Task: estimate the PBE+D3(BJ) result for neutral Va<sub>S</sub> in GaCuSSe (space group I2<sub>1</sub>2<sub>1</sub>2<sub>1</sub>) (32-atom cell, from the pure elements) (remark: doubtful: it includes the strain energy of another functional's geometry).
Answer: formation energy 3.04 eV

Task: estimate the r²SCAN+D3(BJ) result for Se substituting for S in corderoite (Hg3S2Cl2) (space group I213) (1 in 8).
Answer: calculated widest gap near the Fermi level 2.418 eV and calculated gap between filled and empty levels 2.418 eV
In the lab, undoped Hg3S2Cl2 (I213) shows a band gap of 2.56 eV (indirect).

Q: What does DFT-PBEsol give for the (100) surface plane of NiAgCaP<sub>2</sub> (space group I-4m2) (8.1 Å film)?
A: The mean distance to the nearest neighbour is 2.380 Å, the distance between the film's outermost nuclei is 6.833 Å and the shortest distance between two atoms is 2.187 Å.

Task: estimate the DFT (LDA) result for In<sub>Ge</sub> (site 1 of 2) in SnGe<sub>2</sub>SeTe<sub>2</sub> (space group Cm) (1 in 8) (remark: doubtful: it includes the strain energy of another functional's geometry).
Answer: substitution energy -0.44 eV

Q: What does DFT-PBE give for ordered Na<sub>0.25</sub>Li<sub>0.75</sub>Ta<sub>0.5</sub>Nb<sub>0.5</sub>O<sub>3</sub> (space group Cm)?
A: The density is 4.319 g/cm³, the mean distance to the nearest neighbour is 1.915 Å, the lattice constant a is 13.47 Å, the lattice constant b is 6.878 Å, the lattice constant c is 7.733 Å and the β of the conventional cell is 122.8 °.

Q: What does DFT-PBE give for Pd3Ga (space group Pm-3m)?
A: The lattice constant a is 3.923 Å, the density is 10.70 g/cm³, the mean distance to the nearest neighbour is 2.774 Å and the mean distance from Pd to its 12 nearest neighbours is 2.774 Å.

Task: estimate the DFT-PBEsol result for the (001) surface of MgSn2O5 (space group Cmcm) (10.2 Å film).
Answer: mean distance to the nearest neighbour 1.985 Å, distance between the film's outermost nuclei 8.522 Å and shortest distance between two atoms 1.871 Å

Q: What does PBE+D3(BJ) give for neutral Va<sub>S</sub> (site 1 of 6) in InSb<sub>3</sub>S<sub>6</sub> (space group Cm) (30-atom cell)?
A: The mean outward shift of the defect site's first shell of neighbours is -0.162 Å and the largest shift of a host atom is 0.168 Å.

Task: estimate the DFT-r2SCAN result for Al<sub>Zn</sub> in B2 ZnLa (1 in 16).
Answer: lattice constant a 3.755 Å, mean distance from the doped site to its 8 nearest neighbours 3.264 Å and change in volume per atom 0.215 %

Task: estimate the DFT-PBE result for Bi<sub>Ti</sub> in ordered Ba<sub>0.5</sub>Sr<sub>0.5</sub>Ti<sub>0.5</sub>Zr<sub>0.5</sub>O<sub>3</sub> (space group F-43m) (1 in 4) (remark: doubtful: it includes the strain energy of another functional's geometry).
Answer: substitution energy 7.97 eV

Task: estimate the DFT-PBE result for Ti3CN2 (space group P-3m1).
Answer: elastic constant C33 503.6 GPa and elastic constant C44 198.3 GPa

Q: What does HSEsol give for the (001) surface plane of Hf<sub>2</sub>MgO<sub>5</sub> (space group Cmcm) (10.5 Å film)?
A: The calculated band gap is 4.96 eV.

Q: What does r²SCAN+D3(BJ)-ATM give for the (111) surface plane of dicesium tin hexaiodide double perovskite (13.3 Å film)?
A: The electron affinity is 5.30 eV.

Task: estimate the PW91 result for the (11-20) surface plane of ordered Cd<sub>0.5</sub>Zn<sub>0.5</sub>S<sub>0.5</sub>Se<sub>0.5</sub> (space group P3m1) (8.2 Å film).
Answer: ionization energy 6.08 eV

Q: What does DFT-PBEsol give for the (10-10) surface plane of RhAgO<sub>2</sub> (space group P6<sub>3</sub>/mmc) (13.2 Å film)?
A: The ionization energy is 4.73 eV.

Q: What does DFT (LDA) give for neutral Li<sub>i</sub> in Al<sub>7</sub>Te<sub>10</sub> (space group R32) (34-atom cell, Te-rich) (remark: doubtful: it includes the strain energy of another functional's geometry)?
A: The formation energy is -0.76 eV.